First-principles data

- m-lanthanum orthoniobate, barium dopant on a lanthanum site (BaLa), 1 in 4: DFT (PBE) lattice constant a 7.767 Å, lattice constant b 11.87 Å, lattice constant c 5.486 Å, mean distance from the doped site to its 8 nearest neighbours 2.690 Å, change in volume per atom 3.756 %